DFT results

crystal & symmetry & case & method & remark & classical capture barrier from the configuration-coordinate curves (hole capture at charge -1) [eV] & Marcus capture barrier (hole capture at charge -1) [eV] \\
\hline
alpha-quartz silica & P3$_{2}$21 & Pd replacing Si, net spin 2 μB at charge 0 and 1 μB at charge -1, in a metastable form at charge 0 & r²SCAN & a lower state was found; such barriers missed their lab check, and real ones can be far lower & 0.73 & 0.44 \\